DFT results

With r2SCAN, we obtain for Mg3AlV8O16 (P-4m2) a formation energy of -2.8 eV per atom.
Calculations on a neutral Se vacancy in Na3LiMo6Se8 (P-1) (Se-rich) with r2SCAN yield a formation energy of 3.2 eV.
With HSE06, we obtain for Ge6AsN7 (P31c) a volume of 13 Å³ per atom.
With r2SCAN, we obtain for the (100) face of PbNi4Ta (F-43m) (remark: on (100), next to Ni and Ta) an energy of H2S's fragments side by side in r2SCAN of -2.60 eV.